{"compound": "ordered Cd0.25Zn0.75O", "space_group": "P3m1, #156", "method": "r²SCAN", "volumetric mass density [g cm⁻³]": 6.02, "energy above the convex hull of competing phases [meV/atom]": 55, "atomization energy per atom [eV per atom]": 3.57}
{"compound": "Ag2InAlO4", "space_group": "P2/m, #10", "method": "r²SCAN", "volumetric mass density [g cm⁻³]": 6.83, "energy above the convex hull of competing phases [meV/atom]": 56, "atomization energy per atom [eV per atom]": 4.54}
{"compound": "CaY4Zn5", "space_group": "P4/mmm, #123", "method": "r²SCAN", "volumetric mass density [g cm⁻³]": 5.22, "energy above the convex hull of competing phases [meV/atom]": 7, "atomization energy per atom [eV per atom]": 2.95, "density of states at the Fermi energy [per eV per atom]": 0.81}
{"compound": "NaSrTa2O6", "space_group": "Cmmm", "method": "r2SCAN+rVV10", "volumetric mass density [g cm⁻³]": 7.55, "energy above the convex hull of competing phases [meV/atom]": 12, "atomization energy per atom [eV per atom]": 6.77, "density of states at the Fermi energy [per eV per atom]": 0.17}